DFT results

According to DFT-r2SCAN, Sc6CoIr3Sn2 in I4mm has a formation energy of -0.8 eV/atom.